At the PBE+D3(BJ) level, tetragonal bismuth oxide bromide (P4/nmm, #129) (remark: doubtful) shows an ε(0) of 40.1. At the PBEsol level, CsRbI2 (P-3m1) (on the lattice of CsRbBr2) shows an ε(0) of 4.6. In the lab, NaCl (Fm-3m) shows a static permittivity of 5.77 (NaCl type). At the PBE level, NaCl (table salt) shows an ε(0) of 6.2. At the PBE level, GaYN2 (P-4m2) shows an ε(0) of 14.0. According to r²SCAN+D3(BJ), SrCa2F6 (I4/mmm) (-1% biaxial strain in the (001) plane) has an ε(0) of 6.8. Experimentally, unstrained AlAs (zincblende, F-43m) has a static permittivity of 10.06. According to PBEsol, wurtzite AlAs (P63mc) (+4.5% shear strain between [0001] and [11-20]) has an ε(0) of 11.6. Experimentally, unstrained HfS2 (CdI2 type, P-3m1) has a static permittivity of 23.1 (in the basal plane, 298 K, from oscillator fit to reflectance, infrared reflectance). According to PBE+D3(BJ), 1T-HfS2 (P-3m1) (+2% biaxial strain in the (0001) plane) has an ε(0) of 30.5. At the PBEsol level, ordered In0.25Ga0.25Al0.5N (Pm, #6) shows an ε(0) of 10.1. At the r²SCAN+D3(BJ) level, ordered Sc0.5In0.5N (Pmn21, #31) (under uniaxial strain of +1.6% in the [001] direction) shows an ε(0) of 11.7. According to PBE, InScO3 (R32, #155) has an ε(0) of 17.6. According to PBEsol, TiSiC2 (R3m, #160) ((0001) plane strained biaxially by -1%) has an ε(0) of 20.1. At the PBEsol level, K2NaCl3 (P-3m1) (+0.75% biaxial strain in the (0001) plane) shows an ε(0) of 5.8. At the PBE level, YInAlN3 (P-3m1) (P-3m1 order with 33% unlike pairs) shows an ε(0) of 59.7. In experiments on unstrained ZnS (zincblende, F-43m), the static permittivity is 8.1. At the PBEsol level, cubic zinc sulphide (under uniaxial strain of +0.8% in the [111] direction) shows an ε(0) of 9.0. At the PBEsol level, Cs2AgAlF6 (Fm-3m, #225) shows an ε(0) of 8.1. In experiments on unstrained SiC (3C, F-43m), the static permittivity is 9.7 (300 K). According to RPBE, 3C-silicon carbide (F-43m, #216) ((111) plane strained biaxially by +3%) has an ε(0) of 10.7.